Calculated properties

CaPd2P4 [I4/mmm, tetragonal]
functional: PET-OMat-S (machine-learned potential)
c44: 23.51 GPa
ν_H: 0.340

Ag2TlBSe4 [I-4]
functional: MACE-MPA-0 (machine-learned potential)
c44: 14.98 GPa
ν_H: 0.388
polycrystalline P-wave velocity: 3.230 km s⁻¹
transverse elastic wave velocity in the polycrystal: 1.382 km s⁻¹
Debye temperature (elastic): 159.7 K

ordered InP0.6Sb0.4 [R3m, rhombohedral]
functional: DFT-PBEsol
c44: 21.83 GPa
ν_H: 0.306
Vickers hardness predicted by an empirical model: 3.622 GPa
polycrystalline P-wave velocity: 4.051 km s⁻¹
transverse elastic wave velocity in the polycrystal: 2.142 km s⁻¹
Debye temperature (elastic): 232.2 K

SrAg2P [I-4m2]
functional: DFT-PBEsol
c44: -2.76 GPa
direction-averaged ω_p: 3.279 eV
free-carrier plasma energy in the ab plane: 2.935 eV
Drude plasma energy ħω_p along the c axis: 3.877 eV
direction-averaged ρλ: 18.75 10⁻¹⁶ Ω m²
ρλ figure of merit for basal-plane transport: 20.98 10⁻¹⁶ Ω m²

ordered LiBa0.5Ca0.5Bi [P-3m1, trigonal]
functional: PET-OMat-S (machine-learned potential)
c44: 23.03 GPa
ν_H: 0.183
polycrystalline P-wave velocity: 3.246 km s⁻¹
transverse elastic wave velocity in the polycrystal: 2.021 km s⁻¹
Debye temperature (elastic): 213.7 K

YMnIr2Al [I-4m2, tetragonal]
functional: MACE-MPA-0 (machine-learned potential)
remark: not the ground state
c44: 39.34 GPa
ν_H: 0.365
polycrystalline P-wave velocity: 4.142 km s⁻¹
transverse elastic wave velocity in the polycrystal: 1.911 km s⁻¹
Debye temperature (elastic): 244.7 K

LaRhTe [F-43m, cubic]
functional: DFT (r2SCAN)
c44: 23.07 GPa
ν_H: 0.339
polycrystalline P-wave velocity: 4.137 km s⁻¹
transverse elastic wave velocity in the polycrystal: 2.043 km s⁻¹
Debye temperature (elastic): 232.0 K

RuTaO4 [I41md]
functional: DFT-PBEsol
remark: doubtful
c44: 105.5 GPa
ν_H: 0.325
polycrystalline P-wave velocity: 6.795 km s⁻¹
transverse elastic wave velocity in the polycrystal: 3.460 km s⁻¹
Debye temperature (elastic): 518.5 K